Calculated properties

* Ni-Fe compound NiFe [C2/m, no. 12], (100)-oriented surface, slab thickness = 8.2 Å: PBE total magnetic moment per atom 1.70 Bohr magnetons per atom
* Gd-Pt compound GdPt3 [Pm-3m, no. 221], (111)-oriented surface, slab thickness = 4.7 Å: r2SCAN total magnetic moment per atom 1.76 Bohr magnetons per atom
* MnCoP (manganese cobalt phosphide) [Pnma, no. 62], (010)-oriented surface, slab thickness = 3.4 Å: PBEsol total magnetic moment per atom 1.11 Bohr magnetons per atom
* Fe, (110) film, about 14 Å thick, with Ni for the outermost Fe: PBEsol total magnetic moment per atom 1.81 Bohr magnetons per atom